| crystal | system | theory | remark | result |
|---|---|---|---|---|
| H₂O on the fully Ge–H terminated Ge(110) surface | adsorbed as the whole molecule, 0.74 per square nanometre | r²SCAN+rVV10 | - | minimum non-bonding separation of adsorbate O from surface Ge 3.44 angstrom; maximum change in O–H bond length upon adsorption 0.002 angstrom |
| EtCOOH adsorbed on Si0.5Ge0.5(100)-(2×1), with one H on each dimer atom | adsorbed as the whole molecule, 0.82 per square nanometre | r²SCAN+rVV10 | one random arrangement of the alloy; at best metastable, as a reacted form is lower in r2SCAN+rVV10 | minimum non-bonding separation of adsorbate O from surface Ge 3.16 angstrom; maximum change in C–O bond length upon adsorption -0.011 angstrom |